Crystal; Space group; System; Method; Mean atomic volume [Å³/atom]
hexagonal Rb2CdHfSe4; P-6m2, No. 187; -0.75% (0001) biaxial strain; PBE; 35.7